Computed values

r²SCAN+D4 run on MoOBr4 (space group I4, no. 79) finished: magnetic moment = 0.00 μB per atom
r²SCAN run on Ti5K2C3O4 (space group R-3m, no. 166) finished: magnetic moment = 0.00 μB per atom
r²SCAN run on OsZr2 (space group P-3m1, no. 164) finished: magnetic moment = 0.33 μB per atom
GGA-PBEsol run on Rh2CsAs2 (space group I4/mmm, no. 139) finished: magnetic moment = 0.00 μB per atom
r²SCAN run on PtSiS (space group Pmn21, no. 31) finished: magnetic moment = 0.00 μB per atom
HSE run on orthorhombic ZrCaO3 (space group Pnma, no. 62) finished: magnetic moment = 0.00 μB per atom
r²SCAN run on Cu2ScGe2 (space group I4/mmm, no. 139) finished: magnetic moment = 0.00 μB per atom
r²SCAN run on ScTl3F6 (space group R-3, no. 148) finished: magnetic moment = 0.00 μB per atom